Relaxed structures from a DFT study of CH3NHCCH adsorbed on Al/Cu-terminated θ-CuAl2(101)

They can include metastable forms and reference structures, such as a clean host or a free molecule. Learned potentials proposed many of the starting structures, and made any amorphous part.

A slab (Al48C3Cu24H5N), relaxed in rev-vdW-DF2 with the first 30 atoms held:
81
Lattice="12.0884 0 0 -3.0221 11.6434 0 0 0 25" pbc="T T F"
Al 3.979 2.763 6
Al 10.023 2.763 6
Al 0.957 6.644 6
Al 7.001 6.644 6
Al -2.065 10.525 6
Al 3.979 10.525 6
Cu 0 1.254 6.348
Cu 6.044 1.254 6.348
Cu 3.022 5.135 6.348
Cu 9.066 5.135 6.348
Cu 0 9.016 6.348
Cu 6.044 9.016 6.348
Al 0.957 3.626 6.696
Al 7.001 3.626 6.696
Al 3.979 7.507 6.696
Al 10.023 7.507 6.696
Al 0.957 11.388 6.696
Al 7.001 11.388 6.696
Al 2.065 1.235 7.896
Al 8.11 1.235 7.896
Al -0.957 5.116 7.896
Al 5.088 5.116 7.896
Al 2.065 8.997 7.896
Al 8.11 8.997 7.896
Cu 3.022 3.607 8.244
Cu 9.066 3.607 8.244
Cu 0 7.488 8.244
Cu 6.044 7.488 8.244
Cu 3.022 11.369 8.244
Cu 9.066 11.369 8.244
Al 5.076 2.092 8.589
Al 11.113 2.086 8.581
Al 2.07 5.958 8.614
Al 8.065 5.964 8.595
Al -0.97 9.839 8.617
Al 5.065 9.844 8.594
Al 0.967 3.548 9.745
Al 7.021 11.344 9.737
Al 6.999 3.581 9.767
Al 10.023 7.437 9.759
Al 4.005 7.47 9.787
Al 0.973 11.351 9.758
Cu 3.01 2.023 10.137
Cu 9.038 2.044 10.136
Cu -0.023 5.907 10.132
Cu 9.044 9.802 10.148
Cu 6.015 5.956 10.197
Cu 2.993 9.824 10.154
Al 0.98 0.491 10.503
Al 6.991 0.472 10.549
Al 4.013 4.327 10.473
Al 10.017 4.371 10.504
Al 0.866 8.308 10.454
Al 6.954 8.304 10.531
Al 11.107 1.999 11.624
Al 2.018 5.756 11.623
Al 5.024 1.987 11.691
Al 8.062 5.879 11.652
Al -1.01 9.805 11.728
Al 5.038 9.832 11.708
Cu 2.803 8.055 11.909
Cu 9.119 0.467 12.021
Cu -0.004 4.296 12.027
Cu 9.077 8.192 12.039
Cu 3.039 0.433 12.05
Cu 6.043 4.308 12.054
Al 1.687 2.547 12.332
Al 7.697 2.523 12.331
Al -1.363 6.393 12.336
Al 7.75 10.332 12.313
Al 4.644 6.362 12.364
Al 1.811 10.465 12.385
C 4.152 8.94 13.292
C 2.863 9.303 13.665
N 4.912 7.855 13.929
H 5.915 8.095 13.915
H 2.412 8.903 14.586
H 3.498 6.971 15.228
C 4.505 7.407 15.278
H 5.206 6.636 15.619
H 4.499 8.251 15.984

A slab (Al48C3Cu24H5N), relaxed in rev-vdW-DF2 with the first 30 atoms held:
81
Lattice="12.0884 0 0 -3.0221 11.6434 0 0 0 25" pbc="T T F"
Al 3.979 2.763 6
Al 10.023 2.763 6
Al 0.957 6.644 6
Al 7.001 6.644 6
Al -2.065 10.525 6
Al 3.979 10.525 6
Cu 0 1.254 6.348
Cu 6.044 1.254 6.348
Cu 3.022 5.135 6.348
Cu 9.066 5.135 6.348
Cu 0 9.016 6.348
Cu 6.044 9.016 6.348
Al 0.957 3.626 6.696
Al 7.001 3.626 6.696
Al 3.979 7.507 6.696
Al 10.023 7.507 6.696
Al 0.957 11.388 6.696
Al 7.001 11.388 6.696
Al 2.065 1.235 7.896
Al 8.11 1.235 7.896
Al -0.957 5.116 7.896
Al 5.088 5.116 7.896
Al 2.065 8.997 7.896
Al 8.11 8.997 7.896
Cu 3.022 3.607 8.244
Cu 9.066 3.607 8.244
Cu 0 7.488 8.244
Cu 6.044 7.488 8.244
Cu 3.022 11.369 8.244
Cu 9.066 11.369 8.244
Al 5.057 2.081 8.587
Al 11.142 2.098 8.596
Al 2.035 5.954 8.598
Al 8.101 5.963 8.619
Al 5.069 9.839 8.583
Al -0.965 9.854 8.587
Al 3.987 7.448 9.74
Al 10.051 7.464 9.743
Al 7.003 11.328 9.737
Al 7.003 3.556 9.758
Al 0.971 11.329 9.756
Al 0.974 3.59 9.857
Cu 9.045 2.038 10.132
Cu 6.016 5.914 10.146
Cu 3.002 9.806 10.131
Cu 9.05 9.802 10.126
Cu 3.002 2.049 10.155
Cu 0.004 5.915 10.198
Al 0.996 0.455 10.46
Al 6.992 0.5 10.498
Al 10.032 4.378 10.491
Al 0.977 8.204 10.542
Al 7.003 8.263 10.487
Al 3.869 4.424 10.593
Al 11.075 1.896 11.602
Al 5.034 2.007 11.625
Al 5.059 9.776 11.629
Al 8.072 5.904 11.68
Al -1.016 9.73 11.666
Al 1.981 5.97 11.877
Cu 3.062 0.382 12.026
Cu 9.058 0.424 12.022
Cu 6.058 4.313 12.028
Cu 3.104 8.239 12.02
Cu 9.04 8.217 12.011
Cu -0.107 4.169 12.141
Al 7.69 2.509 12.341
Al 4.738 6.454 12.315
Al -1.293 6.584 12.31
Al 1.669 10.254 12.343
Al 7.717 10.319 12.325
Al 1.587 2.34 12.37
C -0.312 5.607 13.704
C 1.093 5.578 13.663
H 2.862 5.195 14.594
H -0.828 5.345 14.64
N 1.852 5.215 14.72
H 0.698 3.859 15.859
C 1.328 4.756 15.994
H 0.72 5.536 16.478
H 2.166 4.502 16.654

A slab (Al48C3Cu24H5N), relaxed in rev-vdW-DF2 with the first 30 atoms held:
81
Lattice="12.0884 0 0 -3.0221 11.6434 0 0 0 25" pbc="T T F"
Al 3.979 2.763 6
Al 10.023 2.763 6
Al 0.957 6.644 6
Al 7.001 6.644 6
Al -2.065 10.525 6
Al 3.979 10.525 6
Cu 0 1.254 6.348
Cu 6.044 1.254 6.348
Cu 3.022 5.135 6.348
Cu 9.066 5.135 6.348
Cu 0 9.016 6.348
Cu 6.044 9.016 6.348
Al 0.957 3.626 6.696
Al 7.001 3.626 6.696
Al 3.979 7.507 6.696
Al 10.023 7.507 6.696
Al 0.957 11.388 6.696
Al 7.001 11.388 6.696
Al 2.065 1.235 7.896
Al 8.11 1.235 7.896
Al -0.957 5.116 7.896
Al 5.088 5.116 7.896
Al 2.065 8.997 7.896
Al 8.11 8.997 7.896
Cu 3.022 3.607 8.244
Cu 9.066 3.607 8.244
Cu 0 7.488 8.244
Cu 6.044 7.488 8.244
Cu 3.022 11.369 8.244
Cu 9.066 11.369 8.244
Al 5.079 2.091 8.587
Al 11.113 2.077 8.583
Al 2.076 5.979 8.596
Al 8.079 5.962 8.587
Al -0.965 9.845 8.619
Al 5.057 9.835 8.598
Al 0.958 3.566 9.737
Al 0.985 11.345 9.744
Al 7.01 11.33 9.74
Al 7.015 3.567 9.756
Al 10.025 7.437 9.758
Al 3.996 7.471 9.857
Cu 3.005 2.04 10.126
Cu 9.046 2.044 10.131
Cu -0.021 5.919 10.132
Cu 9.038 9.795 10.146
Cu 6.024 5.93 10.155
Cu 3.026 9.797 10.198
Al 7.021 0.442 10.542
Al 0.959 0.501 10.487
Al 4.018 4.336 10.46
Al 10.014 4.381 10.498
Al 0.966 8.259 10.491
Al 6.891 8.305 10.593
Al 11.104 2.014 11.629
Al 2.009 5.778 11.602
Al 8.056 5.889 11.625
Al 5.028 1.968 11.666
Al -0.994 9.786 11.68
Al 5.003 9.851 11.878
Cu 2.996 0.455 12.011
Cu 9.148 0.477 12.02
Cu -0.008 4.305 12.022
Cu 6.084 4.263 12.026
Cu 9.08 8.194 12.028
Cu 2.915 8.05 12.141
Al 7.713 2.492 12.342
Al 1.673 2.557 12.325
Al -1.376 6.39 12.341
Al 7.76 10.335 12.315
Al 1.73 10.466 12.31
Al 4.609 6.221 12.37
C 2.709 9.488 13.705
C 4.114 9.456 13.664
H 5.883 9.066 14.594
H 2.192 9.225 14.64
N 4.872 9.089 14.72
H 3.716 7.726 15.848
C 4.348 8.621 15.99
H 3.74 9.398 16.479
H 5.185 8.361 16.648

A slab (Al48C3Cu24H5N), relaxed in rev-vdW-DF2 with the first 30 atoms held:
81
Lattice="12.0884 0 0 -3.0221 11.6434 0 0 0 25" pbc="T T F"
Al 3.979 2.763 6
Al 10.023 2.763 6
Al 0.957 6.644 6
Al 7.001 6.644 6
Al -2.065 10.525 6
Al 3.979 10.525 6
Cu 0 1.254 6.348
Cu 6.044 1.254 6.348
Cu 3.022 5.135 6.348
Cu 9.066 5.135 6.348
Cu 0 9.016 6.348
Cu 6.044 9.016 6.348
Al 0.957 3.626 6.696
Al 7.001 3.626 6.696
Al 3.979 7.507 6.696
Al 10.023 7.507 6.696
Al 0.957 11.388 6.696
Al 7.001 11.388 6.696
Al 2.065 1.235 7.896
Al 8.11 1.235 7.896
Al -0.957 5.116 7.896
Al 5.088 5.116 7.896
Al 2.065 8.997 7.896
Al 8.11 8.997 7.896
Cu 3.022 3.607 8.244
Cu 9.066 3.607 8.244
Cu 0 7.488 8.244
Cu 6.044 7.488 8.244
Cu 3.022 11.369 8.244
Cu 9.066 11.369 8.244
Al 5.081 2.096 8.585
Al 11.112 2.075 8.583
Al 2.068 5.97 8.589
Al 8.075 5.967 8.587
Al -0.975 9.839 8.615
Al 5.056 9.832 8.612
Al 0.955 3.565 9.736
Al 7.013 11.333 9.737
Al 0.966 11.357 9.711
Al 7.02 3.565 9.757
Al 4 7.449 9.812
Al 10.025 7.436 9.759
Cu 2.996 2.044 10.117
Cu 9.044 2.037 10.133
Cu -0.018 5.922 10.135
Cu 9.027 9.794 10.148
Cu 6.026 5.926 10.162
Cu 3.016 9.79 10.195
Al 7.02 0.426 10.546
Al 0.937 0.512 10.48
Al 4.021 4.321 10.453
Al 10.018 4.376 10.496
Al 0.997 8.242 10.524
Al 6.871 8.311 10.593
Al 11.091 2.013 11.641
Al 2.024 5.776 11.591
Al 8.057 5.887 11.622
Al -0.997 9.791 11.649
Al 5.02 1.954 11.661
Al 4.979 9.842 11.941
Cu 2.972 0.463 11.989
Cu 9.137 0.46 12.024
Cu 6.09 4.243 12.023
Cu -0.005 4.307 12.023
Cu 9.079 8.195 12.022
Cu 3.025 8.03 12.108
Al 7.713 2.477 12.34
Al 1.666 2.553 12.324
Al -1.383 6.386 12.339
Al 7.732 10.313 12.33
Al 1.73 10.503 12.253
Al 4.614 6.17 12.371
C 3.964 9.25 13.551
C 2.664 9.694 13.838
H 4.525 8.787 14.386
H 0.399 10.753 14.899
H 0.045 9.007 15.025
N 2.107 9.545 15.065
C 0.715 9.813 15.376
H 2.636 9.011 15.757
H 0.597 9.92 16.462

A slab (Al48C3Cu24H5N), relaxed in rev-vdW-DF2 with the first 30 atoms held:
81
Lattice="12.0884 0 0 -3.0221 11.6434 0 0 0 25" pbc="T T F"
Al 3.979 2.763 6
Al 10.023 2.763 6
Al 0.957 6.644 6
Al 7.001 6.644 6
Al -2.065 10.525 6
Al 3.979 10.525 6
Cu 0 1.254 6.348
Cu 6.044 1.254 6.348
Cu 3.022 5.135 6.348
Cu 9.066 5.135 6.348
Cu 0 9.016 6.348
Cu 6.044 9.016 6.348
Al 0.957 3.626 6.696
Al 7.001 3.626 6.696
Al 3.979 7.507 6.696
Al 10.023 7.507 6.696
Al 0.957 11.388 6.696
Al 7.001 11.388 6.696
Al 2.065 1.235 7.896
Al 8.11 1.235 7.896
Al -0.957 5.116 7.896
Al 5.088 5.116 7.896
Al 2.065 8.997 7.896
Al 8.11 8.997 7.896
Cu 3.022 3.607 8.244
Cu 9.066 3.607 8.244
Cu 0 7.488 8.244
Cu 6.044 7.488 8.244
Cu 3.022 11.369 8.244
Cu 9.066 11.369 8.244
Al 5.064 2.072 8.614
Al 11.104 2.071 8.61
Al 2.046 5.957 8.583
Al 8.103 5.976 8.587
Al -0.99 9.847 8.587
Al 5.091 9.854 8.59
Al 0.971 3.571 9.739
Al 6.999 3.595 9.702
Al 3.974 7.45 9.733
Al 10.043 7.445 9.756
Al 0.958 11.316 9.76
Al 7.024 11.33 9.815
Cu -0.022 5.917 10.133
Cu 6.016 5.927 10.118
Cu 3.007 9.808 10.136
Cu 2.988 2.033 10.151
Cu 9.066 2.026 10.188
Cu 9.051 9.805 10.161
Al 7.039 0.494 10.53
Al 10.046 4.305 10.545
Al 3.958 4.393 10.483
Al 7.041 8.203 10.453
Al 0.953 8.26 10.495
Al 0.832 0.546 10.593
Al 2.024 5.898 11.643
Al 5.048 9.666 11.591
Al -1.006 9.769 11.623
Al 5.059 2.036 11.671
Al 8.038 5.838 11.665
Al 11.031 2.07 11.947
Cu 3.04 0.434 12.024
Cu 0.072 4.34 12.025
Cu 5.984 4.352 11.998
Cu 9.113 8.121 12.022
Cu 3.017 8.193 12.022
Cu 9.079 0.277 12.11
Al 7.827 2.83 12.227
Al 1.692 2.553 12.33
Al -1.348 6.359 12.342
Al 4.688 6.444 12.323
Al 1.643 10.271 12.341
Al 7.64 10.051 12.37
C 9.999 1.494 13.563
C 8.725 2.019 13.817
H 10.551 1.027 14.395
N 8.097 1.937 15.014
H 7.165 2.333 15.094
H 8.85 0.188 15.93
C 8.633 1.243 16.171
H 9.566 1.713 16.523
H 7.896 1.276 16.982
